Simulation summary

HgCd₂(0 0 1) in No. 139, thickness t = 13.0 Å by LDA (remark: doubtful: it includes the strain energy of another functional's geometry) → surface energy γ 1.04 J/m²
Ta₄MoVC₆(1 1 0) in No. 12, thickness t = 8.8 Å by HSE06 (remark: doubtful: it includes the strain energy of another functional's geometry) → surface energy γ 2.39 J/m²
NbTe₄(1 0 0) in No. 124, thickness t = 6.5 Å by LDA (remark: doubtful: it includes the strain energy of another functional's geometry) → surface energy γ 0.27 J/m²
ThCu₂P₂(112̄0) in No. 164, thickness t = 4.0 Å by HSE06 → surface energy γ 0.96 J/m²
CdPbAsP in Cc, (010) surface, 8.6 Å film by PET-OMat-S (machine-learned potential) → surface energy γ 0.41 J/m²
Mg₅Ag₄Cu(1 1 0) in No. 123, thickness t = 9.1 Å by r2SCAN → surface energy γ 0.98 J/m²
LaZn₂GaGe(0 1 0) in No. 44, thickness t = 8.6 Å by SevenNet-l3i5 (machine-learned potential) → surface energy γ 0.64 J/m²
Mg₂Sn₂GeO₈(1 0 0) in No. 12, thickness t = 5.0 Å by rigid-ion Morse (force field) → surface energy γ 0.78 J/m²
InGa₂AlP₄(112̄0) in No. 156, thickness t = 9.8 Å by PBEsol → surface energy γ 0.71 J/m²
PdAu6In2 in C2/m, (010) surface, 6.2 Å film by r2SCAN → surface energy γ 1.01 J/m²
Sr₂CdSb₂(0 1 0) in No. 36, thickness t = 8.8 Å by r2SCAN → surface energy γ 0.60 J/m²
La₈PdSn₂(0 0 1) in No. 12, thickness t = 6.4 Å by r2SCAN → surface energy γ 0.90 J/m²
YBiO₄(0 1 0) in No. 15, thickness t = 16.6 Å by HSE06 → surface energy γ 1.22 J/m²
NbRu₆Al₅(0 0 1) in No. 71, thickness t = 19.1 Å by r2SCAN → surface energy γ 2.43 J/m²
Pt₂In₃(0001) in No. 164, thickness t = 11.1 Å by PET-OMAD-S (machine-learned potential) → surface energy γ 0.99 J/m²
AuSnSb2 in Cmmm, (100) surface, 11.8 Å film by PBEsol+D3 (remark: doubtful: it includes the strain energy of another functional's geometry) → surface energy γ 0.58 J/m²
Cs₃H₂F(1 0 0) in No. 139, thickness t = 10.8 Å by rSCAN (remark: doubtful: it includes the strain energy of another functional's geometry) → surface energy γ 0.23 J/m²
Ru₆Pt(1 0 0) in No. 12, thickness t = 8.8 Å by PBEsol → surface energy γ 3.06 J/m²
TiNb2V in F-43m, (110) surface, 4.5 Å film by PBEsol → surface energy γ 2.18 J/m²
Ag₂In(0 1 0) in No. 62, thickness t = 4.2 Å by HSE06 (remark: doubtful: it includes the strain energy of another functional's geometry) → surface energy γ 0.69 J/m²
Ta2Nb5 in R-3m, (0001) surface, 13.3 Å film by r2SCAN → surface energy γ 2.86 J/m²
Sr2Pt2InSn3 in Cm, (010) surface, 6.6 Å film by PET-MAD-S 1.6 (machine-learned potential) → surface energy γ 0.95 J/m²
Ba4SbBr5 in C2/m, (010) surface, 4.9 Å film by PBEsol → surface energy γ 0.26 J/m²
WB2 in R-3m, (11-20) surface, 9.0 Å film by r2SCAN → surface energy γ 3.06 J/m²
Rh2PtIn in I4/mmm, (100) surface, 8.0 Å film by r2SCAN+SOC (remark: doubtful: it includes the strain energy of another functional's geometry) → surface energy γ 1.78 J/m²
MgYPd4Sn2 in R-3m, (10-10) surface, 5.3 Å film by MACE-MPA-0 (machine-learned potential) → surface energy γ 0.96 J/m²
Nb₃W₂Mo(1 1 0) in No. 99, thickness t = 9.0 Å by PBEsol → surface energy γ 2.90 J/m²
V2AlC in R3m, (11-20) surface, 5.8 Å film by PBEsol → surface energy γ 3.14 J/m²
Ca₂GaSi(0 1 0) in No. 38, thickness t = 4.4 Å by vdW-DF-cx (remark: doubtful: it includes the strain energy of another functional's geometry) → surface energy γ 1.13 J/m²
ScNiAlN in P4/nmm, (100) surface, 6.6 Å film by PBEsol → surface energy γ 1.75 J/m²
Co₂N(1 0 0) in No. 58, thickness t = 10.6 Å by HSE06 (remark: doubtful: it includes the strain energy of another functional's geometry) → surface energy γ 2.21 J/m²
NaGeP(112̄0) in No. 186, thickness t = 5.4 Å by HISS (remark: doubtful: it includes the strain energy of another functional's geometry) → surface energy γ 0.55 J/m²